the wet-etch intermediate for aqueous cleavage of the Si-C bond in Si(OH)$_3$-CH$_3$, a cluster model of carbon-doped oxide low-k, by OH⁻ (6 further explicit waters, etchant at 1 mol/L, associative path; at this point: adduct) was studied in B3LYP-D4/C-PCM, where its Si(central)–C(leaving) bond length equals 1.888 Å.
Within ωB97X-D3(BJ), the transition state of the gas-phase reaction Hf(MeCp)2(CH3)2 + SiH(NH2)3 → HfH(MeCp)2(CH3) + Si(CH3)(NH2)3 (singlet path; second reactant: a molecular model of a hydride on nitride; surface modeled: silicon nitride) is found to have a r_Si–C (forming bond) of 1.96 Å and a Mayer bond order of the developing silicon–carbon bond of 0.94.
the transition state of the gas-phase reaction Hf(MeCp)2(CH3)2 + cyclo[OSiH2OSiH2OSiH2] → Hf(OSiH2OSiH2OSiH2(cyclo[C(CH3)CHCHCHCH]))(MeCp)(CH3)2 (singlet path; second reactant: a molecular model of a siloxane ring of three Si; surface modeled: silica) was studied in ωB97X-D3(BJ) (remark: another of the model's groups binds in the highest saddle, which may lie too low), where its r_Si–C (forming bond) equals 2.05 Å and its Mayer bond order of the developing silicon–carbon bond equals 0.72.
the second intermediate in the aqueous cleavage of the Si-C bond of SiF3-CH2Cl (a cluster model of a low-k film, as made or after a plasma) by HF2⁻ (3 further explicit waters, etchant at 1 mol/L, associative path; at this point: adduct) was studied in B3LYP-D4/C-PCM, where its Si(central)–C(leaving) bond length equals 1.940 Å.
the transition state of the gas-phase reaction Mo(cyclo[CH2CHCHCHCHCHCH])(CO)2 + Si(CH3)(OSiH3)3 → Mo(cyclo[CH2CHCHCHCHCHCH])(Si(OSiH3)3)(CH3)(CO)2 (singlet path; second reactant: a molecular model of a methyl; surface modeled: a low-k organosilicate) was studied in ωB97X-D3(BJ), where its length of the Si-C bond being cleaved equals 1.98 Å, its Mayer bond order (MBO) of the Si–C bond being broken equals 0.76, its r_Mo–Si (forming bond) equals 2.67 Å, its Mayer bond order of the developing molybdenum–silicon bond equals 0.42, its r_Mo–C (forming bond) equals 2.42 Å and its Mayer bond order of the developing molybdenum–carbon bond equals 0.39.
Within B3LYP-D4/C-PCM, the second transition state in the aqueous cleavage of the Si-C bond of SiF3-CH2SiH3 (a cluster model of SiC or SiCO) by water (helped by ethylenediamine) (3 further explicit waters, etchant at 1 mol/L, associative path; at this point: Si-O forms and H transfer) is found to have a Si(central)–C(leaving) bond length of 1.934 Å, a magnitude of the imaginary vibrational frequency of 219 cm^-1, a length of the partially formed Si-O bond of 2.000 Å and an angle between the forming bond and the leaving-group bond of 88 °.
Within B3LYP-D4/C-PCM, the third intermediate in the aqueous cleavage of the Si-C bond of Si(OH)F2-CH3 (a cluster model of a low-k organosilicate) by F⁻ with NH4⁺ (3 further explicit waters, etchant at 1 mol/L, its parts already together, associative path; at this point: adduct) is found to have a Si(central)–C(leaving) bond length of 1.900 Å.
Within ωB97X-D3(BJ), the transition state for formation of Mo(CH$_2$CHCH$_2$)$_3$(SiH$_3$) and SiH$_3$CH$_2$CHCH$_2$ from Mo(CH$_2$CHCH$_2$)$_4$ and Si$_2$H$_6$ by homogeneous vapor-phase silylation (on the singlet surface) is found to have a r_Si–C (forming bond) of 2.13 Å and a Mayer bond order of the developing silicon–carbon bond of 0.58.
Within B3LYP-D4/C-PCM, the intermediate in the aqueous cleavage of the Si-C bond of SiF3-CH2F (a cluster model of a low-k film, as made or after a plasma) by HF (3 further explicit waters, etchant at 1 mol/L, associative path; at this point: adduct) is found to have a Si(central)–C(leaving) bond length of 1.928 Å, a length of the new Si-O bond of 1.997 Å and an angle of the new bond relative to the bond to the leaving group of 89 °.
the protolytic elimination of CH$_4$ from SiH(CH$_3$)$_2$(OH) + H$_2$O to form SiH(CH$_3$)(OH)$_2$ in the gas phase was studied in ωB97X-D3(BJ), where its d(Si-C) for the reacting bond of reactant 1 equals 1.86 Å, its Mayer bond order of the reacting Si-C bond in the first reactant equals 1.12, its Hirshfeld charge q_Si in reactant 1 equals 0.41 e, its H–O bond length (reacting bond, second reactant) equals 0.96 Å and its H-O Mayer BO (reacting bond, reactant 2) equals 1.00.
Within ωB97X-D3(BJ), the transition state of the gas-phase protolysis SiClF2CH3 + HF → SiClF3 + CH4 (singlet path) is found to have a length of the Si-C bond being cleaved of 2.05 Å, a Mayer bond order (MBO) of the Si–C bond being broken of 0.75, a length of the H-F bond being cleaved of 1.21 Å, a Mayer bond order (MBO) of the H–F bond being broken of 0.36, a r_Si–F (forming bond) of 1.87 Å and a Mayer bond order of the developing silicon–fluorine bond of 0.63.
Within ωB97X-D3(BJ), the transition state of the gas-phase reaction Hf(N(CH3)2)3Cp + cyclo[CH2SiH2CH2SiH2] → Hf(CH2SiH2CH2SiH2(cyclo[CHCHCHCHCH]))(N(CH3)2)3 (singlet path; second reactant: a molecular model of a carbosilane ring of two Si; surface modeled: a low-k organosilicate) (remark: another of the model's groups binds in the highest saddle, which may lie too low) is found to have a r_Si–C (forming bond) of 2.57 Å and a Mayer bond order of the developing silicon–carbon bond of 0.25.
Within B3LYP-D4/C-PCM, the second transition state in the aqueous cleavage of the Si-C bond of SiF3-CH=CH2 (a cluster model of a low-k film, as made or after a plasma) by OH⁻ (3 further explicit waters, etchant at 1 mol/L, associative path; at this point: Si-O forms) is found to have a Si(central)–C(leaving) bond length of 1.893 Å, a magnitude of the imaginary vibrational frequency of 65 cm^-1, a length of the partially formed Si-O bond of 2.883 Å and an angle between the forming bond and the leaving-group bond of 83 °.
the transition state of the gas-phase ligand exchange Ti(CH3)Cl3 + SiH2I2 → TiCl3I + SiH2ICH3 (singlet path) was studied in ωB97X-D3(BJ), where its r_Si–C (forming bond) equals 2.07 Å and its Mayer bond order of the developing silicon–carbon bond equals 0.70.
the second transition state in the aqueous cleavage of the Si-C bond of SiF3-CH2F (a cluster model of a low-k film, as made or after a plasma) by OH⁻ (3 further explicit waters, etchant at 1 mol/L, associative path; at this point: Si-O forms, Si-C breaks and H transfer) was studied in B3LYP-D4/C-PCM, where its Si(central)–C(leaving) bond length equals 2.351 Å, its magnitude of the imaginary vibrational frequency equals 1433 cm^-1, its length of the partially formed Si-O bond equals 1.853 Å and its angle between the forming bond and the leaving-group bond equals 75 °.
Within B3LYP-D4/C-PCM, the intermediate in the aqueous oxidation of the Si-C bond of Si(OH)2F-CH3 (a cluster model of a low-k organosilicate) by HO2⁻ (3 further explicit waters, etchant at 1 mol/L, multistep oxidation; at this point: adduct) is found to have a Si(central)–C(leaving) bond length of 1.877 Å.
Within ωB97X-D3(BJ), the exchange reaction SiH(CH$_3$)$_2$(N(CH$_3$)$_2$) (g) + SiH$_4$ (g) → SiH$_2$(CH$_3$)(N(CH$_3$)$_2$) (g) + SiH$_3$CH$_3$ (g) is found to have a d(Si-C) for the reacting bond of reactant 1 of 1.87 Å, a Mayer bond order of the reacting Si-C bond in the first reactant of 1.12, a Hirshfeld charge q_Si in reactant 1 of 0.39 e, a Si–H bond length (reacting bond, second reactant) of 1.48 Å, a Si-H Mayer BO (reacting bond, reactant 2) of 0.96 and a silicon partial charge in reactant 2 (Hirshfeld scheme) of 0.29 e.
the transition state of the gas-phase reaction Ru(dmpd)2 + SiH(NH2)3 → RuH(dmpd) + Si(NH2)3(CH(C(CH2)(CH3))2) (singlet path; second reactant: a molecular model of a hydride on nitride; surface modeled: silicon nitride; dmpd: 2,4-dimethylpentadienyl) was studied in ωB97X-D3(BJ) (remark: another of the model's groups binds in the highest saddle, which may lie too low), where its r_Si–C (forming bond) equals 2.58 Å and its Mayer bond order of the developing silicon–carbon bond equals 0.26.
the transition state of the gas-phase protolysis Si(CH3)(N(CH3)2)(OCH3)2 + CH3OH → Si(N(CH3)2)(OCH3)3 + CH4 (on the singlet surface) was studied in ωB97X-D3(BJ), where its length of the Si-C bond being cleaved equals 2.19 Å, its Mayer bond order (MBO) of the Si–C bond being broken equals 0.64, its length of the H-O bond being cleaved equals 1.20 Å, its Mayer bond order (MBO) of the H–O bond being broken equals 0.39, its r_Si–O (forming bond) equals 1.85 Å and its Mayer bond order of the developing silicon–oxygen bond equals 0.71.
Within ωB97X-D3(BJ), the product complex of the gas-phase silylation Pt(CH3)2(cod) + Si2Cl6 → Pt(SiCl3)(CH3)(cod) + SiCl3CH3 (singlet; cod: 1,5-cyclooctadiene) is found to have a r_Si–C (bond formed during the reaction) of 1.83 Å and a Si-C Mayer bond order (bond formed by the reaction) of 1.20.
the protolytic elimination of CH$_4$ from SiCl(CH$_3$)$_2$(OCH$_3$) + CH$_3$OH to form SiCl(CH$_3$)(OCH$_3$)$_2$ in the gas phase was studied in ωB97X-D3(BJ), where its d(Si-C) for the reacting bond of reactant 1 equals 1.85 Å, its Mayer bond order of the reacting Si-C bond in the first reactant equals 1.17, its Hirshfeld charge q_Si in reactant 1 equals 0.43 e, its H–O bond length (reacting bond, second reactant) equals 0.96 Å and its H-O Mayer BO (reacting bond, reactant 2) equals 0.98.
the gas-phase Ta(CH$_3$)$_3$Cl$_2$···SiCl(CH$_3$)$_3$ adduct formed prior to ligand exchange to Ta(CH$_3$)$_2$Cl$_3$ and Si(CH$_3$)$_4$ (singlet state) was studied in ωB97X-D3(BJ), where its r_Si–C (bond formed during the reaction) equals 4.41 Å and its Si-C Mayer bond order (bond formed by the reaction) equals 0.00.